Within DFT-r2SCAN, Mg4PdAu5 (P4/mmm, no. 123) is found to have an absorption cross section per unit volume of a small sphere in water from 400 to 700 nm of 17 μm²/μm³ and an absorption cross section per unit volume of a small sphere in water from 700 to 1350 nm of 2.4 μm²/μm³.

Within DFT-r2SCAN, Ce4O4S3 (Pbam, no. 55) is found to have an absorption cross section per unit volume of a small sphere in water from 400 to 700 nm of 7.5 μm²/μm³ and an absorption cross section per unit volume of a small sphere in water from 700 to 1350 nm of 0.50 μm²/μm³.

Mg5RhAu4 (P4/mmm, no. 123) was studied in DFT-r2SCAN, where its absorption cross section per unit volume of a small sphere in water from 400 to 700 nm equals 14 μm²/μm³ and its absorption cross section per unit volume of a small sphere in water from 700 to 1350 nm equals 2.4 μm²/μm³.

Ca2ZnGa (P4/mmm) was studied in DFT-r2SCAN, where its absorption cross section per unit volume of a small sphere in water from 400 to 700 nm equals 26 μm²/μm³ and its absorption cross section per unit volume of a small sphere in water from 700 to 1350 nm equals 6.6 μm²/μm³.

La8IrAg2 (C2/m) was studied in DFT-r2SCAN, where its absorption cross section per unit volume of a small sphere in water from 400 to 700 nm equals 19 μm²/μm³ and its absorption cross section per unit volume of a small sphere in water from 700 to 1350 nm equals 3.7 μm²/μm³.

Pd12GeBi3 (P4/mmm, no. 123) was studied in DFT-r2SCAN, where its absorption cross section per unit volume of a small sphere in water from 400 to 700 nm equals 12 μm²/μm³ and its absorption cross section per unit volume of a small sphere in water from 700 to 1350 nm equals 3.3 μm²/μm³.

Within DFT-r2SCAN, SrNbO3 (Imma, no. 74) is found to have an absorption cross section per unit volume of a small sphere in water from 400 to 700 nm of 11 μm²/μm³ and an absorption cross section per unit volume of a small sphere in water from 700 to 1350 nm of 51 μm²/μm³.

Mg5Pt6Au (Immm, no. 71) was studied in DFT-r2SCAN, where its absorption cross section per unit volume of a small sphere in water from 400 to 700 nm equals 20 μm²/μm³ and its absorption cross section per unit volume of a small sphere in water from 700 to 1350 nm equals 5.6 μm²/μm³.

Within DFT-r2SCAN, LaCu2Ga2 (I4/mmm) is found to have an absorption cross section per unit volume of a small sphere in water from 400 to 700 nm of 22 μm²/μm³ and an absorption cross section per unit volume of a small sphere in water from 700 to 1350 nm of 4.9 μm²/μm³.

Ni5Si2 (Cccm, no. 66) was studied in DFT-r2SCAN, where its absorption cross section per unit volume of a small sphere in water from 400 to 700 nm equals 20 μm²/μm³ and its absorption cross section per unit volume of a small sphere in water from 700 to 1350 nm equals 5.2 μm²/μm³.

HfFe4Ir (F-43m, no. 216) was studied in DFT-r2SCAN, where its absorption cross section per unit volume of a small sphere in water from 400 to 700 nm equals 13 μm²/μm³ and its absorption cross section per unit volume of a small sphere in water from 700 to 1350 nm equals 3.6 μm²/μm³.

Within DFT-r2SCAN, MoNi2Rh (Pmm2, no. 25) is found to have an absorption cross section per unit volume of a small sphere in water from 400 to 700 nm of 6.5 μm²/μm³ and an absorption cross section per unit volume of a small sphere in water from 700 to 1350 nm of 2.6 μm²/μm³.

ZrTiCu (I4mm, no. 107) was studied in DFT-r2SCAN, where its absorption cross section per unit volume of a small sphere in water from 400 to 700 nm equals 14 μm²/μm³ and its absorption cross section per unit volume of a small sphere in water from 700 to 1350 nm equals 4.2 μm²/μm³.

Zr2ZnSi (Amm2, no. 38) was studied in DFT-r2SCAN, where its absorption cross section per unit volume of a small sphere in water from 400 to 700 nm equals 15 μm²/μm³ and its absorption cross section per unit volume of a small sphere in water from 700 to 1350 nm equals 6.0 μm²/μm³.

YAg2SnSe4 (P2/m, no. 10) was studied in DFT-r2SCAN, where its absorption cross section per unit volume of a small sphere in water from 400 to 700 nm equals 8.3 μm²/μm³ and its absorption cross section per unit volume of a small sphere in water from 700 to 1350 nm equals 5.3 μm²/μm³.

La2Pd3CuAs4 (P-4m2, no. 115) was studied in DFT-r2SCAN, where its absorption cross section per unit volume of a small sphere in water from 400 to 700 nm equals 15 μm²/μm³ and its absorption cross section per unit volume of a small sphere in water from 700 to 1350 nm equals 8.6 μm²/μm³.